Q: What does r²SCAN+rVV10 give for Hg3ZrSe2Cl6 [P21/c]?
A: The vibrational free energy (50 K) is 24 meV/atom, the vibrational free energy (100 K) is 16 meV/atom, the vibrational free energy (200 K) is -11 meV/atom, the vibrational free energy (298 K) is -49 meV/atom, the vibrational free energy (600 K) is -211 meV/atom and the vibrational free energy (1000 K) is -485 meV/atom.

Task: estimate the r²SCAN+U result for La2Co2O5 [Pnma].
Answer: vibrational free energy (50 K) 51 meV/atom, vibrational free energy (100 K) 48 meV/atom, vibrational free energy (200 K) 35 meV/atom, vibrational free energy (298 K) 13 meV/atom, vibrational free energy (600 K) -93 meV/atom and vibrational free energy (1000 K) -290 meV/atom

Q: What does r²SCAN+rVV10 give for orthorhombic EuK4P2S8 [Ibam]?
A: The vibrational free energy (50 K) is 38 meV/atom, the vibrational free energy (100 K) is 33 meV/atom, the vibrational free energy (200 K) is 13 meV/atom, the vibrational free energy (298 K) is -17 meV/atom, the vibrational free energy (600 K) is -151 meV/atom and the vibrational free energy (1000 K) is -386 meV/atom.

Q: What does DFT-r2SCAN give for orthorhombic ErSeO3Cl [Pnma]?
A: The vibrational free energy (50 K) is 57 meV/atom, the vibrational free energy (100 K) is 54 meV/atom, the vibrational free energy (200 K) is 39 meV/atom, the vibrational free energy (298 K) is 16 meV/atom, the vibrational free energy (600 K) is -93 meV/atom and the vibrational free energy (1000 K) is -294 meV/atom.

Q: What does r²SCAN+rVV10 give for AgCuIn2Te2Se2 [C2]?
A: The vibrational free energy (50 K) is 20 meV/atom, the vibrational free energy (100 K) is 13 meV/atom, the vibrational free energy (200 K) is -15 meV/atom, the vibrational free energy (298 K) is -55 meV/atom, the vibrational free energy (600 K) is -222 meV/atom and the vibrational free energy (1000 K) is -503 meV/atom.

Task: estimate the r²SCAN+U result for cubic Ca3Ge3Mo2O12 [Ia-3d].
Answer: vibrational free energy (50 K) 70 meV/atom, vibrational free energy (100 K) 69 meV/atom, vibrational free energy (200 K) 61 meV/atom, vibrational free energy (298 K) 46 meV/atom, vibrational free energy (600 K) -35 meV/atom and vibrational free energy (1000 K) -198 meV/atom

Task: estimate the r²SCAN+U result for spinel cobalt rhodite.
Answer: vibrational free energy (50 K) 72 meV/atom, vibrational free energy (100 K) 71 meV/atom, vibrational free energy (200 K) 64 meV/atom, vibrational free energy (298 K) 51 meV/atom, vibrational free energy (600 K) -26 meV/atom and vibrational free energy (1000 K) -182 meV/atom

Task: estimate the r²SCAN+rVV10 result for monoclinic SnCa2SrSe4 [P2/m].
Answer: vibrational free energy (50 K) 23 meV/atom, vibrational free energy (100 K) 17 meV/atom, vibrational free energy (200 K) -7 meV/atom, vibrational free energy (298 K) -43 meV/atom, vibrational free energy (600 K) -197 meV/atom and vibrational free energy (1000 K) -461 meV/atom

Task: estimate the DFT-r2SCAN result for tetragonal Al3Ru2 [I4/mmm].
Answer: vibrational free energy (50 K) 48 meV/atom, vibrational free energy (100 K) 47 meV/atom, vibrational free energy (200 K) 37 meV/atom, vibrational free energy (298 K) 18 meV/atom, vibrational free energy (600 K) -82 meV/atom and vibrational free energy (1000 K) -271 meV/atom

Task: estimate the DFT-r2SCAN result for CaFe2O4-type Gd2BaO4.
Answer: vibrational free energy (50 K) 46 meV/atom, vibrational free energy (100 K) 43 meV/atom, vibrational free energy (200 K) 30 meV/atom, vibrational free energy (298 K) 6 meV/atom, vibrational free energy (600 K) -105 meV/atom and vibrational free energy (1000 K) -310 meV/atom

Q: What does DFT-r2SCAN give for D019 Co3Mo?
A: The vibrational free energy (50 K) is 39 meV/atom, the vibrational free energy (100 K) is 37 meV/atom, the vibrational free energy (200 K) is 24 meV/atom, the vibrational free energy (298 K) is 2 meV/atom, the vibrational free energy (600 K) is -111 meV/atom and the vibrational free energy (1000 K) is -318 meV/atom.

Task: estimate the DFT-r2SCAN result for triclinic CsHS2O7 [P-1].
Answer: vibrational free energy (50 K) 108 meV/atom, vibrational free energy (100 K) 105 meV/atom, vibrational free energy (200 K) 91 meV/atom, vibrational free energy (298 K) 72 meV/atom, vibrational free energy (600 K) -18 meV/atom and vibrational free energy (1000 K) -185 meV/atom

Q: What does DFT-r2SCAN give for hexagonal SnZnLa [P63/mmc]?
A: The vibrational free energy (50 K) is 21 meV/atom, the vibrational free energy (100 K) is 15 meV/atom, the vibrational free energy (200 K) is -11 meV/atom, the vibrational free energy (298 K) is -49 meV/atom, the vibrational free energy (600 K) is -208 meV/atom and the vibrational free energy (1000 K) is -480 meV/atom.

Task: estimate the DFT-r2SCAN result for orthorhombic WMg2CaN4 [Pmn21].
Answer: vibrational free energy (50 K) 74 meV/atom, vibrational free energy (100 K) 73 meV/atom, vibrational free energy (200 K) 65 meV/atom, vibrational free energy (298 K) 51 meV/atom, vibrational free energy (600 K) -28 meV/atom and vibrational free energy (1000 K) -187 meV/atom

Task: estimate the r²SCAN+rVV10 result for CsLiCl2 [C2/c].
Answer: vibrational free energy (50 K) 30 meV/atom, vibrational free energy (100 K) 23 meV/atom, vibrational free energy (200 K) -2 meV/atom, vibrational free energy (298 K) -37 meV/atom, vibrational free energy (600 K) -189 meV/atom and vibrational free energy (1000 K) -448 meV/atom

Q: What does DFT-r2SCAN give for orthorhombic potassium beryllium phosphate [Pna21]?
A: The vibrational free energy (50 K) is 94 meV/atom, the vibrational free energy (100 K) is 93 meV/atom, the vibrational free energy (200 K) is 84 meV/atom, the vibrational free energy (298 K) is 70 meV/atom, the vibrational free energy (600 K) is -4 meV/atom and the vibrational free energy (1000 K) is -153 meV/atom.

Task: estimate the DFT-r2SCAN result for trigonal potassium hexafluororhodate(IV) [P-3m1].
Answer: vibrational free energy (50 K) 44 meV/atom, vibrational free energy (100 K) 40 meV/atom, vibrational free energy (200 K) 24 meV/atom, vibrational free energy (298 K) -2 meV/atom, vibrational free energy (600 K) -123 meV/atom and vibrational free energy (1000 K) -340 meV/atom

Task: estimate the DFT-r2SCAN result for tetragonal Cu3BiS4 [I-42m].
Answer: vibrational free energy (50 K) 32 meV/atom, vibrational free energy (100 K) 27 meV/atom, vibrational free energy (200 K) 7 meV/atom, vibrational free energy (298 K) -24 meV/atom, vibrational free energy (600 K) -161 meV/atom and vibrational free energy (1000 K) -402 meV/atom

Task: estimate the DFT-r2SCAN result for Ba3Zn5In2O11 [F-43m].
Answer: vibrational free energy (50 K) 52 meV/atom, vibrational free energy (100 K) 49 meV/atom, vibrational free energy (200 K) 36 meV/atom, vibrational free energy (298 K) 14 meV/atom, vibrational free energy (600 K) -92 meV/atom and vibrational free energy (1000 K) -289 meV/atom

Task: estimate the DFT-r2SCAN result for La2CuZnAs2O2 [P-4m2].
Answer: vibrational free energy (50 K) 35 meV/atom, vibrational free energy (100 K) 31 meV/atom, vibrational free energy (200 K) 12 meV/atom, vibrational free energy (298 K) -17 meV/atom, vibrational free energy (600 K) -149 meV/atom and vibrational free energy (1000 K) -382 meV/atom

Task: estimate the r²SCAN+rVV10 result for orthorhombic Sm2BaS4 [Pnma].
Answer: vibrational free energy (50 K) 31 meV/atom, vibrational free energy (100 K) 27 meV/atom, vibrational free energy (200 K) 7 meV/atom, vibrational free energy (298 K) -23 meV/atom, vibrational free energy (600 K) -159 meV/atom and vibrational free energy (1000 K) -399 meV/atom

Q: What does r²SCAN+rVV10 give for hexagonal silver iodide [P63mc]?
A: The vibrational free energy (50 K) is 11 meV/atom, the vibrational free energy (100 K) is 0.0 meV/atom, the vibrational free energy (200 K) is -39 meV/atom, the vibrational free energy (298 K) is -89 meV/atom, the vibrational free energy (600 K) is -288 meV/atom and the vibrational free energy (1000 K) is -613 meV/atom.

Q: What does DFT-r2SCAN give for rhombohedral AlZnAsSe [R3m]?
A: The vibrational free energy (50 K) is 36 meV/atom, the vibrational free energy (100 K) is 33 meV/atom, the vibrational free energy (200 K) is 15 meV/atom, the vibrational free energy (298 K) is -13 meV/atom, the vibrational free energy (600 K) is -140 meV/atom and the vibrational free energy (1000 K) is -367 meV/atom.

Q: What does DFT-r2SCAN give for monoclinic TiMnLa2S6 [P21/c]?
A: The vibrational free energy (50 K) is 34 meV/atom, the vibrational free energy (100 K) is 30 meV/atom, the vibrational free energy (200 K) is 13 meV/atom, the vibrational free energy (298 K) is -16 meV/atom, the vibrational free energy (600 K) is -145 meV/atom and the vibrational free energy (1000 K) is -375 meV/atom.

Task: estimate the DFT-r2SCAN result for chalcopyrite zinc germanium nitride.
Answer: vibrational free energy (50 K) 77 meV/atom, vibrational free energy (100 K) 76 meV/atom, vibrational free energy (200 K) 69 meV/atom, vibrational free energy (298 K) 55 meV/atom, vibrational free energy (600 K) -22 meV/atom and vibrational free energy (1000 K) -177 meV/atom

Q: What does DFT-r2SCAN give for La6MoO12 [R-3]?
A: The vibrational free energy (50 K) is 53 meV/atom, the vibrational free energy (100 K) is 50 meV/atom, the vibrational free energy (200 K) is 38 meV/atom, the vibrational free energy (298 K) is 18 meV/atom, the vibrational free energy (600 K) is -85 meV/atom and the vibrational free energy (1000 K) is -277 meV/atom.

Task: estimate the r²SCAN+rVV10 result for monoclinic RhSeF [C2/m].
Answer: vibrational free energy (50 K) 41 meV/atom, vibrational free energy (100 K) 39 meV/atom, vibrational free energy (200 K) 25 meV/atom, vibrational free energy (298 K) 1 meV/atom, vibrational free energy (600 K) -112 meV/atom and vibrational free energy (1000 K) -322 meV/atom

Task: estimate the DFT-r2SCAN result for triclinic Ba7AgB6O18 [P-1].
Answer: vibrational free energy (50 K) 79 meV/atom, vibrational free energy (100 K) 76 meV/atom, vibrational free energy (200 K) 63 meV/atom, vibrational free energy (298 K) 43 meV/atom, vibrational free energy (600 K) -53 meV/atom and vibrational free energy (1000 K) -232 meV/atom

Q: What does DFT-r2SCAN give for monoclinic Pd2BaS4 [P21/m]?
A: The vibrational free energy (50 K) is 38 meV/atom, the vibrational free energy (100 K) is 34 meV/atom, the vibrational free energy (200 K) is 16 meV/atom, the vibrational free energy (298 K) is -12 meV/atom, the vibrational free energy (600 K) is -139 meV/atom and the vibrational free energy (1000 K) is -366 meV/atom.

Q: What does DFT-r2SCAN give for perovskite-type Rh3YB?
A: The vibrational free energy (50 K) is 43 meV/atom, the vibrational free energy (100 K) is 40 meV/atom, the vibrational free energy (200 K) is 24 meV/atom, the vibrational free energy (298 K) is -2 meV/atom, the vibrational free energy (600 K) is -121 meV/atom and the vibrational free energy (1000 K) is -337 meV/atom.

Task: estimate the DFT-r2SCAN result for La2MgTiO6 [P21/c].
Answer: vibrational free energy (50 K) 61 meV/atom, vibrational free energy (100 K) 60 meV/atom, vibrational free energy (200 K) 50 meV/atom, vibrational free energy (298 K) 33 meV/atom, vibrational free energy (600 K) -58 meV/atom and vibrational free energy (1000 K) -234 meV/atom

Task: estimate the r²SCAN+U result for monoclinic FeCoF4 [P21/c].
Answer: vibrational free energy (50 K) 49 meV/atom, vibrational free energy (100 K) 47 meV/atom, vibrational free energy (200 K) 36 meV/atom, vibrational free energy (298 K) 15 meV/atom, vibrational free energy (600 K) -88 meV/atom and vibrational free energy (1000 K) -282 meV/atom